compound & system & theory & remark & result \\
\hline
4H-SiC (P63mc) with Tl on 6.25% of the C sites (3.0×10²¹ cm⁻³) & periodic array of neutral dopants, site beside 4 Si (hexagonal), at the undoped r2SCAN lattice, site symmetry 3m, no spin-orbit coupling & HSE06 on r2SCAN geometries & not checked against measurements; the structure may be peculiar to so small a cell; another form is close in energy, and other methods may prefer it & theoretical mean energy of the second-lowest impurity band in the gap (above the valence band edge) 1.95 eV; theoretical bottom of the second-lowest impurity band in the gap (above the valence band edge) 1.52 eV; theoretical top of the second-lowest impurity band in the gap (above the valence band edge) 2.24 eV; filling of the second-lowest impurity band in the gap 100 %; share on Tl of the second-lowest impurity band in the gap 32 %; share on Tl's neighbors of the second-lowest impurity band in the gap 25 % \\
2H-MoTe$_2$ (P63/mmc) with a substitutional Ru_Mo density of 5.4×10²⁰ cm⁻³ (4.17% of the Mo sublattice) & bulk layered crystal, periodic array of neutral dopants, at the undoped r2SCAN+rVV10 lattice, site symmetry mm2, no spin-orbit coupling & TASK on r2SCAN+rVV10 geometries & not checked against measurements; another form is close in energy, and other methods may prefer it & theoretical mean energy of the second-lowest impurity band in the gap (above the valence band edge) 1.02 eV; theoretical bottom of the second-lowest impurity band in the gap (above the valence band edge) 0.94 eV; theoretical top of the second-lowest impurity band in the gap (above the valence band edge) 1.07 eV; filling of the second-lowest impurity band in the gap 0.0 %; share on Ru of the second-lowest impurity band in the gap 21 %; share on Ru's neighbors of the second-lowest impurity band in the gap 12 % \\
N-site-doped GaN (P63mc, [Sb]/([Sb]+[N]) = 6.25%, N_Sb = 2.7×10²¹ cm⁻³) & periodic array of neutral dopants, at the undoped r2SCAN lattice, no spin-orbit coupling & HSE06 on r2SCAN geometries & not checked against measurements; the valence band edge is ill-defined & theoretical mean energy of the second-lowest impurity band in the gap (above the valence band edge) 0.94 eV; theoretical bottom of the second-lowest impurity band in the gap (above the valence band edge) 0.74 eV; theoretical top of the second-lowest impurity band in the gap (above the valence band edge) 2.31 eV; filling of the second-lowest impurity band in the gap 100 %; share on Sb of the second-lowest impurity band in the gap 42 %; share on Sb's neighbors of the second-lowest impurity band in the gap 20 % \\